crystal & space group & method & result \\
\hline
monoclinic Ni1 Pt2 & C2/m & r2SCAN meta-GGA & shortest Ni–Pt bond length 2.57 Å \\
hexagonal As1 Cl1 Hg3 S4 & P6$_3$mc & r2SCAN meta-GGA & shortest As–S bond length 2.28 Å; shortest Hg–S bond length 2.47 Å; shortest Hg–Cl bond length 2.95 Å \\